DFT results

With rSCAN, we obtain for Ni2Cu3Al [Pm] (remark: doubtful: it includes the strain energy of another functional's geometry) a ΔEf of -0.03 eV per atom.
With DFT-PBE, we obtain for Ag2ClBr [Fd-3m] a ΔEf of -0.41 eV per atom.
With DFT-PBE, we obtain for La3LuO6 [P3m1] a ΔEf of -3.45 eV per atom.
Calculations on InGaSb2 [P3m1] with DFT (LDA) yield a ΔEf of -0.08 eV per atom.
Calculations on Na2SnWO6 [R-3] with DFT-r2SCAN (remark: doubtful: it includes the strain energy of another functional's geometry) yield a ΔEf of -2.15 eV per atom.
With DFT (LDA), we obtain for ZrNb3Si2C6 [P3m1] (remark: doubtful: it includes the strain energy of another functional's geometry) a ΔEf of 0.03 eV per atom.
With MACE-MPA-0 (machine-learned potential), we obtain for Hf2ZrNb3N6 [P3m1] a ΔEf of -1.40 eV per atom.
Calculations on ZrTaC2 [P4/mmm] with DFT-PBEsol yield a ΔEf of -0.81 eV per atom.
With DFT (LDA), we obtain for LaAlSi [I4_1md] (remark: doubtful: it includes the strain energy of another functional's geometry) a ΔEf of -0.69 eV per atom.
With MACE-MPA-0 (machine-learned potential), we obtain for Ir2PtCoSi4 [Pm] a ΔEf of -0.66 eV per atom.
Calculations on MgZnSi2O6 [R3] with MACE-MPA-0 (machine-learned potential) yield a ΔEf of -2.57 eV per atom.
With DFT-PBEsol, we obtain for Sr2PbTiO6 [P4/mmm] a ΔEf of -2.42 eV per atom.
Calculations on LiAlSi [P4/nmm] with DFT-PBEsol yield a ΔEf of -0.15 eV per atom.
Calculations on WS3 [P4/nmm] with PET-OMat-S (machine-learned potential) yield a ΔEf of -0.08 eV per atom.
Calculations on ScTaV2Re2 [Imm2] with DFT-r2SCAN (remark: doubtful: it includes the strain energy of another functional's geometry) yield a ΔEf of -0.33 eV per atom.
Calculations on AgNiCu2Al4 [Pmmm] with DFT-PBE (remark: doubtful: it includes the strain energy of another functional's geometry) yield a ΔEf of -0.22 eV per atom.